Ti₂Pd, thin film exposing the (101) face, about 12 Å thick, with Bi for the outermost Ti / WC / density of states N(E) averaged over approximately EF ± 0.2 eV: 0.792 states/eV per atom
Mo3Ti2S5Se5 in Cm / rVV10 / formation energy per atom: -0.8 eV/atom
rhombohedral MgNi₄P₂ in R-3m, (11-20) slab, 9.4 Å film / HSE06 (remark: doubtful: it includes the strain energy of another functional's geometry) / γ_surf: 1.5 J/m^2
trigonal CoNiCu₆ in P3m1 / SevenNet-l3i5 (machine-learned potential) / K0: 167 GPa
triclinic CaAsSe₃ in P1 / HSE06 / lattice constant a: 5.907 Å / unit-cell parameter b: 5.998 Å / lattice parameter c: 8.342 Å
monoclinic ordered In₀.₄Ga₀.₆P₀.₈As₀.₂ in Cm / HISS+SOC / calculated direct gap Eg,dir: 2.013 eV
cubic LaYAgZn in F-43m, Au_{Ag}, 1 in 8 / HSE06 / energy of substitution: -1.1 eV
InAl2P3 in Cc, (010) surface, 11.9 Å film / r2SCAN / ionization energy: 5.8 eV